[PBE+rVV10L] Ag2ZnSnS4 in I-4: calculated smallest direct gap = 0.446 eV
[GW (G0W0 from PBE)] GaP in R-3m, (0001) plane strained biaxially by +1.5%: calculated smallest direct gap = 1.708 eV [experimental value: unstrained GaP (F-43m): smallest direct gap = 2.76 eV (300 K)]
[GW (G0W0 from LDA)] Mg2AsCl in P3m1, -2.4% biaxial strain in the (0001) plane: calculated smallest direct gap = 1.736 eV
[HSE06@PBE] GeSi2N4 in Pm: calculated smallest direct gap = 5.084 eV
[DFT-HSE06] Sc2Ge2Te5 in P-3m1, (0001) plane strained biaxially by +1.5%: calculated smallest direct gap = 1.039 eV
[DFT-PBE] YAlSe3 in R32, (0001) plane strained biaxially by -3%: calculated smallest direct gap = 1.175 eV
[B3LYP] cubic SrZrO3, (111) plane strained biaxially by +3%: calculated smallest direct gap = 5.146 eV
[DFT-HSE06] Li2PbWO6 in P4/m: calculated smallest direct gap = 1.528 eV